{"compound": "C12H30I4N2", "space_group": "C2/m", "system": "pressurized to 3 GPa", "method": "PBEsol", "remark": "doubtful: the cell isn't fully relaxed", "static dielectric constant": 6.6}
{"compound": "KIBr2", "space_group": "R-3m", "method": "PBEsol", "static dielectric constant": 5.9}
{"compound": "CsGeF3", "space_group": "R3c", "method": "PBEsol", "static dielectric constant": 7.2}
{"compound": "WMg3O6", "space_group": "R3", "method": "PBEsol", "static dielectric constant": 15.2}
{"compound": "LiSb3O8", "space_group": "P2_1/c", "method": "PBEsol", "static dielectric constant": 12.8}
{"compound": "Al4NPAs2", "space_group": "P-4m2", "method": "PBEsol", "remark": "doubtful", "static dielectric constant": 13.7}
{"compound": "monoclinic calcium carbide-III", "method": "PBEsol", "static dielectric constant": 9.2}
{"compound": "SnZnS3", "space_group": "R-3", "method": "PBEsol", "static dielectric constant": 13.4}
{"compound": "RbLiSe", "space_group": "P4/nmm", "system": "+1.2% uniaxial strain along [100]", "method": "PBEsol", "static dielectric constant": 8.6}
{"compound": "CoTiP", "space_group": "F-43m", "method": "PBEsol", "static dielectric constant": 28.1}
{"compound": "rubidium azide", "space_group": "R-3m", "method": "PBEsol", "static dielectric constant": 4.5}
{"compound": "Al3GaP4", "space_group": "Pmm2", "system": "(100)-plane biaxial strain: +1.5%, cell clamped out of plane", "method": "PBEsol", "static dielectric constant": 11.3}
{"compound": "Mg2BeTe2Se", "space_group": "Cm", "method": "r²SCAN", "static dielectric constant": 9.5}
{"compound": "MgCa2S3", "space_group": "P-3m1", "method": "PBEsol", "static dielectric constant": 12.8}
{"compound": "PbMgSSe", "space_group": "P-6m2", "system": "(0001) plane strained biaxially by -0.8%", "method": "PBEsol", "remark": "doubtful", "static dielectric constant": 33.9}
{"compound": "Ra2SH2", "space_group": "I4/mmm", "method": "PBEsol", "static dielectric constant": 14.4}